- Si_Ga near the Si₃N₄/Al₀.₂₅Ga₀.₇₅N polar-face interfaces, interface 2: N-polar Al₀.₂₅Ga₀.₇₅N(0001̄) against Si₃N₄, site 1.5 Å into Al₀.₂₅Ga₀.₇₅N with 4 N neighbours: HISS (remark: one site in one model; one charge is only metastable; the same calculation in HSE06 missed its lab check) ε(+1/-1) − E_VBM, Al₀.₂₅Ga₀.₇₅N 4.63 eV
- N_O near the SiO₂/Al₀.₂₅Ga₀.₇₅N polar-face interfaces, a-SiO₂/Al₀.₂₅Ga₀.₇₅N(0001̄) N-face, interface 2, 5.5 Å into the a-SiO₂, site bonded to 2 Si: TASK (remark: one site in one model; the same calculation in HSE06 missed its lab check) ε(+1/0) − E_VBM, Al₀.₂₅Ga₀.₇₅N 1.64 eV